With PW6B95-D3(BJ)//ωB97X-D3(BJ), we obtain for the gas-phase silylation TaBr5 + Si2Cl6 → Ta(SiCl3)Br4 + SiBrCl3 (remark: not checked against measurements) an activation enthalpy at 298 K (from separated reactants, singlet path) of 151.9 kJ/mol.
Calculations on an ordered monolayer of the amine C12H27N (R-NH2 → RNH2*, R = dodecyl) on bare α-Al2O3(1-102) slab (coverage 2.74 molecules nm⁻², 2 per surface cell) with optB88-vdW on rev-vdW-DF2 geometries (remark: this kind of calculation missed its lab check; such changes were mostly too negative) yield a change in work function on coating (the step in the vacuum level, with no band bending) of -2.05 eV.
With PW6B95-D3(BJ)//ωB97X-D3(BJ), we obtain for the reactant complex of the gas-phase ligand exchange InH(CH3)2 + AlH3 → InH2(CH3) + AlH2(CH3) (singlet) (remark: not checked against measurements) an enthalpy at 298 K relative to the separated reactants of -125.5 kJ/mol.
Calculations on an Al dangling bond (backed by three N) with added H near the interface of Si3N4 on the polar faces of Al0.25Ga0.75N (0.7 Å into the Al0.25Ga0.75N from interface 1, the metal face, (0001), of Al0.25Ga0.75N against Si3N4) with r2SCAN (remark: one site in one model; a lower structure may be missing; a form with H as a separate proton is probably lower; not checked against measurements) yield a binding energy (positive if bound) relative to interstitial H 5.8 Å into the Al0.25Ga0.75N (Fermi level at the VBM of Al0.25Ga0.75N) of -2.31 eV.
With HSE06, we obtain for Hf on Ga's site in zinc-blende GaP (space group F-43m) (in its lowest form at each charge) (remark: not checked against measurements) a lowest principal value of the elastic dipole (positive if it expands the crystal) (charge 0) of 5.4 eV, a middle principal value of the elastic dipole (positive if it expands the crystal) (charge 0) of 5.4 eV and a highest principal value of the elastic dipole (positive if it expands the crystal) (charge 0) of 8.3 eV.
Calculations on a freestanding (100) thin film (t = 2.93 nm) of orthorhombic Si1 Ti1 (space group Pnma, no. 62) (36 atomic layers, Ti termination top and bottom, bulk-truncated d_12(Ti–Si) = 0.86 Å) with r2SCAN yield a density of states at the Fermi level of 0.314 states/(eV atom).
Calculations on a near-interface C dangling bond (top-layer C_Si, three C–C back bonds) in model 4 of polar-face 4H-SiC/SiO2 (0.9 Å into the 4H-SiC from interface 1, the Si face, (0001), of 4H-SiC against SiO2, total charge 0, reaction: C-Cl + H2O → C-OH + HCl) with r2SCAN (remark: one path at one site in one model; an end point may not be fully relaxed; not checked against measurements) yield a reverse barrier of 2.09 eV.
Calculations on an O atom (bonded to 2 Ga; 3.70 Å from the defect) at an O vacancy (charge +2; the missing O was bonded to 2 Ga and 1 Zn; nearest metals Ga at 1.8 Å, Zn at 2.3 Å, Ga at 2.4 Å, Ga at 3.1 Å and Ga at 3.1 Å) in a-Ga-Zn-O (cation ratio Ga:Zn = 2:1) with HSE06 on r2SCAN geometries (remark: such values missed their lab check; a learned potential made the glass) yield a quadrupole coupling C_Q of ¹⁷O of -5.70 MHz.